SrCaCrF₇ (Pnma), temperature: 300 K; r²SCAN+U; frequency below which heat is carried in 100 nm grains (50%) 75 cm-1; frequency below which heat is carried in 100 nm grains (90%) 297 cm-1
NiP2S6 (C2), at 600 K; r²SCAN+rVV10; frequency below which heat is carried in 100 nm grains (50%) 62 cm-1; frequency below which heat is carried in 100 nm grains (90%) 125 cm-1
PuBr3-type neodymium bromide, temperature: 300 K; r²SCAN+rVV10; frequency below which heat is carried in 100 nm grains (50%) 50 cm-1; frequency below which heat is carried in 100 nm grains (90%) 124 cm-1
Sr2Al2GeO7 (P21), at 300 K; r2SCAN; frequency below which heat is carried in 100 nm grains (50%) 63 cm-1; frequency below which heat is carried in 100 nm grains (90%) 311 cm-1